Calculated properties

## Al2CuY2 (space group C2/m)
DFT (r2SCAN) results
R at λ = 450 nm: 44 %
R at λ = 550 nm: 47 %
R at λ = 633 nm: 55 %
R at λ = 650 nm: 56 %

## In3Pt12Hf (space group P4/mmm)
DFT (r2SCAN) results
R at λ = 450 nm: 59 %
R at λ = 550 nm: 66 %
R at λ = 633 nm: 61 %
R at λ = 650 nm: 61 %

## Ga2Pt2ZrCa (space group P-3m1)
DFT (r2SCAN) results
R at λ = 450 nm: 49 %
R at λ = 550 nm: 41 %
R at λ = 633 nm: 44 %
R at λ = 650 nm: 46 %

## In4Sn4Bi (space group I4/mmm)
DFT (r2SCAN) results
R at λ = 450 nm: 86 %
R at λ = 550 nm: 86 %
R at λ = 633 nm: 85 %
R at λ = 650 nm: 85 %